rhombohedral Sc₃AsTe₂ (R-3m) by a calculation of the electrons' pair interaction (RPA screening on LDA's bands, with Morel-Anderson retardation) → effective Coulomb repulsion μ* at a phonon energy scale of 25 meV 0.14
tetragonal ordered TbSe₀.₅S₀.₅ (I4₁/amd) by a calculation of the electrons' pair interaction (RPA screening on LDA's bands, with Morel-Anderson retardation) → effective Coulomb repulsion μ* at a phonon energy scale of 25 meV 0.10